Simulation summary

Formula, Symmetry, Case, Functional, First inflection point of the Si K-edge with a full core hole [eV], Si K-edge first-peak energy with a full core hole [eV], Absorption cross-section at the first Si K-edge peak with a full core hole [Mb], Position of the most intense feature in the silicon K-edge spectrum calculated with a full 1s hole [eV]
Si2ON2, "Cmc2_1, No. 36", "element: Si, hole: whole", "r2SCAN, with a whole hole", 1845.7, 1846.2, 0.645, 1846.2